First-principles data

[r2SCAN+rVV10 on r2SCAN geometries] MoSi2 (space group I4/mmm), cleavage through a sheet of Zr on Mo sites in the (001) plane, C11b structure, 2.44 Zr per nm² or 1 per 4 primitive cells of the plane, neutral cell, cut between atomic planes 1.33 Å apart, with Si outermost on both sides (remark: not checked against measurements): change in the rigid work of separation per Zr atom (from the pure crystal's) = -0.81 eV, peak traction (in rigid separation, estimated at r2SCAN's peak opening) = 34.4 GPa, relative change in the peak traction (from the pure crystal's, estimated at r2SCAN's peak opening) = -5.4 %